Calculated properties

formula; space group; system; theory; remark; result; measured
Nb₄RhPt₃; C2/m, No. 12; -; DFT (r2SCAN); -; "modulus of rigidity 116 GPa; tensile modulus 302 GPa; Poisson ratio 0.30; density 13.7 g/cm³; bulk modulus of elasticity 247 GPa; universal anisotropy factor AU 1.4"; -
scandium tellurite; Pnma, No. 62; -; hybrid DFT (HSE06); -; "theoretical direct band gap 4.57 eV; theoretical E_gap with SO coupling 4.50 eV; theoretical spin-orbit-corrected direct band-gap energy 4.50 eV"; -
Ba₂ZnAl₄Si₃; P4̄m2, No. 115; -; DFT (r2SCAN); -; "plasma frequency 4.49 eV; Fermi velocity vF (rms) 8.31 ×10⁵ m/s; resistivity–mean free path product (ρλ) 22.2 ×10⁻¹⁶ Ω m²; minimum unscreened plasma frequency 1.19 eV; largest intraband plasma frequency 5.43 eV; product of bulk resistivity and mean free path (ρ0λ) along the optimal axis 15.4 ×10⁻¹⁶ Ω m²"; -
V₄Rh₅In; P4/mmm, No. 123; -; DFT (r2SCAN); -; "Vzz at the In nucleus -4.86 ×10²¹ V/m²; In-site field-gradient asymmetry parameter 0.00; absolute value of the nuclear quadrupole coupling constant of indium 90.8 MHz; maximum indium nuclear quadrupole resonance (NQR) frequency 15.1 MHz"; -
Bi2O3; P1; -; DFT (r2SCAN); -; "⟨q_Bader⟩(Bi) 1.87 e; ⟨q_Bader⟩(O) -1.25 e"; -
ErIrGe₂; Immm, No. 71; -; DFT (r2SCAN); -; "number of 4p electrons per germanium atom in filled states 2.8; mean energy of the filled germanium 4p states measured from the Fermi level -3.62 eV"; -
La5Ga4SnSb10; P1; 121Sb Mössbauer spectrum; r²SCAN+rVV10; -; mean IS (vs. InSb) -0.25 mm/s; -
FeNiSi; Pnma, No. 62; -; DFT (r2SCAN); -; "⟨q_Bader⟩(Fe) 0.34 e; ⟨q_Bader⟩(Ni) -0.54 e; ⟨q_Bader⟩(Si) 0.21 e"; -
V₆AlAs; Pm3̄, No. 200; -; DFT (r2SCAN); -; "unscreened intraband plasma energy 3.21 eV; lowest bulk plasmon energy 21.22 eV; quasi-static Q_LSPR (−ε1/ε2) at 633 nm 0.00; αs (opaque sample) 38 %; daylight transmittance of a 10 nm film 15 %; mean imaginary dielectric constant ε₂ due to interband transitions at wavelengths of 800 to 2500 nm 47"; -
Sr₂Au₄Ge₃Sb; P4̄m2, No. 115; -; DFT (r2SCAN); -; "number of 5s electrons per antimony atom in filled states 1.8; mean energy of the filled antimony 5s states measured from the Fermi level -9.60 eV; number of 5p electrons per antimony atom in filled states 3.7; mean energy of the filled antimony 5p states measured from the Fermi level -3.60 eV"; -
Zr₆AgBi; Fmmm, No. 69; -; DFT (r2SCAN); metallic, and in good metals electrons carry most of the heat; "K/μ 2.64; longitudinal wave speed cL 4.28 km s⁻¹; transverse wave speed cT 2.14 km s⁻¹; Debye velocity 2.41 km s⁻¹; Debye temperature 254 K; κ_min 0.60 W/mK"; -
Sr₄PdAg; C2/c, No. 15; -; DFT (r2SCAN); -; "Vzz at the Pd nucleus 4.20 ×10²¹ V/m²; Pd-site field-gradient asymmetry parameter 0.81; absolute value of the nuclear quadrupole coupling constant of palladium 67.0 MHz; maximum palladium nuclear quadrupole resonance (NQR) frequency 18.3 MHz; Vzz at the Ag nucleus 3.79 ×10²¹ V/m²; Ag-site field-gradient asymmetry parameter 0.23"; -
V₄Mn₃Fe; Pmmm, No. 47; -; DFT (r2SCAN); -; "log-log slope of magnetic moment versus volume 1.67; bulk modulus of elasticity 95.4 GPa"; -
K₄Au₂BiSb; Amm2, No. 38; -; r²SCAN+rVV10; -; VB1–VB2 splitting 0.50 eV; -
V₄AuC₂As; P6̄m2, No. 187; -; DFT (r2SCAN); -; bulk modulus B 206 GPa; -
salesite basic copper iodate; -; -; r²SCAN+rVV10; -; "modulus of rigidity 22.0 GPa; tensile modulus 54.8 GPa; Poisson ratio 0.24; density 5.13 g/cm³; bulk modulus of elasticity 30.7 GPa; universal anisotropy factor AU 2.0"; density 4.77 g/cm³ (salesite, single crystal, measured specific gravity)